DFT results

r2SCAN+rVV10 predicts that a 5-layer stack of BN in Ab Bc Ab Bc Cb stacking (site letters run upward through the stack, cations lowercase and anions uppercase) has a lattice constant (fixed at the monolayer value) of 2.498 angstrom.
harmonic transition-state theory on RPBE//rev-vdW-DF2 gives the elementary step SiHI3* → SiI3* + H* on the Si-terminated (011) surface of IrSi (axes b < a < c) (remark: the path may rise further; it probably has a faster way to split; only an estimate, as no saddle converged; a reactant or product has no intact minimum; further bonds break past the saddle) a log₁₀(k_−1/s⁻¹), reverse step, per site with θ = 1 for each reacting adsorbate, T = 300 °C of 1.2.
HISS predicts that N occupying the oxygen site in underdense a-InGaZnO4 (ρ = 5.53 g cm⁻³) (nearest neighbors of the original O atom: Zn (2.07 Å), In (2.09 Å), In (2.15 Å), Zn (2.17 Å)) (remark: a learned potential made the glass; not checked against measurements, and a related check on crystals missed; a single hole may be bound too weakly; one site in one model) has an effective electron–electron correlation energy U of 1.12 eV.
r2SCAN on r2SCAN+rVV10 geometries gives an isolated slab with 4 metal-atom layers built from bulk ferroelectric Pca21 HfO2 in the (100) orientation (polar axis [001], H2O-covered surfaces (2 H2O/25 Å² each)) (remark: the same calculation in r2SCAN+rVV10 missed its lab check) a surface energy γ (mean of both faces, relative to the crystal and free H2O at 0 K) of -0.09 J m⁻² and a ΔE_ads per H2O vs. the bare slab (exothermic if negative) of -1.376 eV.
transition-state theory on optB88-vdW//r2SCAN+rVV10 gives tetrakis(dimethylamido)hafnium adsorbed on a full inhibitor layer of ethanol (bound by EtOH + OH* → C2H5O* + H2O; 3.4 per nm²), less one molecule per cell, on amorphous MoO3 with 4.1 OH/nm² (model of the native oxide on Mo) (cell footprint 1.46 nm², gas pressure set to 10 Pa) (remark: not checked against measurements; a structure isn't fully relaxed; one patch of a glass that a learned potential made; with estimated vibrations) a log10 of the equilibrium fractional coverage by the intact molecule at 250 °C, ignoring reactions of 0.0.
DFT-r2SCAN gives N_Si in beta-Si3N4 (total magnetic moment 0 μB for q = -3 and 1 μB for q = -4, metastable configuration at q = -3) (remark: a lower electronic state was found; one charge is never the lowest (negative U); the same atoms are lower as another defect; an unsure charge correction; such values missed their lab check) a structural relaxation energy of the q = -3 state from the atomic positions of the q = -4 state of 1.01 eV.
DFT-HSE06 predicts that B_i in rutile SnO2 (No. 136) has a r_min(B–O), charge state q = +3 of 1.50 angstrom.
LAK with a full core hole on r2SCAN geometries predicts that an O atom (neighbours Zn at 1.97 Å (which has 4 O), In at 2.09 Å (5 O), In at 2.20 Å (6 O), In at 2.20 Å (6 O)) in a-In–Ga–Zn–O with cation ratio In:Ga:Zn = 10:1:1 (no defects, quench #2, broadening = 1 eV, energy calibrated to expt. ZnO peak) (remark: not checked against measurements; a learned potential made the glass) has an O K-edge XAS peak cross-section (1st of 2 peaks) of 1.20 Mb and an O K-edge XANES peak height (absolute cross section, 2nd of 2 peaks) of 0.74 Mb.